{"formula": "cubic Mo2 Nb1 W1", "sg": "Fm-3m, cubic", "xc": "r2SCAN", "ε″ (interband, 0.5 eV)": 48, "ε″ (interband, 0.75 eV)": 31, "ε″ (interband, 1 eV)": 33, "ε″ (interband, 1.25 eV)": 35, "ε″ (interband, 1.5 eV)": 34, "ε″ (interband, 2 eV)": 21}
{"formula": "tetragonal Mg1 Pd2 V1", "sg": "P4/mmm, tetragonal", "xc": "r2SCAN", "ε″ (interband, 0.5 eV)": 80, "ε″ (interband, 0.75 eV)": 58, "ε″ (interband, 1 eV)": 52, "ε″ (interband, 1.25 eV)": 45, "ε″ (interband, 1.5 eV)": 39, "ε″ (interband, 2 eV)": 20}